Computed values

formula  case  theory  remark  bond strength (BDE, 0 K) [eV]
gas-phase dissociation MgCp(SH) → Mg(SH) + Cp  -  PBE0-D3(BJ)//ωB97X-D3(BJ)  not checked against measurements  3.45
loss of C2H4 from LaCl3(C2H4) to give LaCl3 in the gas phase  -  ωB97M-V//ωB97X-D3(BJ)  not checked against measurements  0.68
Al + CF3 dissociation channel of the isolated Al(CF3) molecule  -  r²SCAN-D4//ωB97X-D3(BJ)  not checked against measurements  2.77
reaction BH(AsH3)(g) → B(AsH3)(g) + H(g)  -  r²SCAN-D4//ωB97X-D3(BJ)  not checked against measurements; a ground state's spin is unsure; a species has a lower, rearranged form; the neutral has a lower form  3.85
gas-phase dissociation SiHMe(OEt)2 → SiHMe(OEt) + OEt  -  B2GP-PLYP-D3(BJ)//ωB97X-D3(BJ)  not checked against measurements; a structure keeps a stray imaginary mode  5.08
gas-phase dissociation Al(vinyl)3 → Al(vinyl)2 + C2H3  -  CCSD(T)//ωB97X-D3(BJ)  not checked against measurements  3.97
reaction TiFCl3(g) → TiFCl2(g) + Cl(g)  -  r²SCAN-D4//ωB97X-D3(BJ)  not checked against measurements  4.21
the gas-phase dissociation PF2Br → PFBr + F  -  ωB97M-V//ωB97X-D3(BJ)  not checked against measurements  5.30
reaction TaO2F(g) → TaOF(g) + O(g)  -  B2GP-PLYP-D3(BJ)//ωB97X-D3(BJ)  not checked against measurements  6.94
reaction IrCl(PF3)(g) → Ir(PF3)(g) + Cl(g)  -  CCSD(T)//ωB97X-D3(BJ)  not checked against measurements  3.22
gas-phase dissociation Me2CO → CH3C(O)CH2 + H  parent molecule: acetone  r²SCAN-D4//ωB97X-D3(BJ)  not checked against measurements  3.86
gas-phase dissociation FeCp(NH2) → FeCp + NH2  -  ωB97M-V//ωB97X-D3(BJ)  not checked against measurements; a ground state's spin is unsure  3.77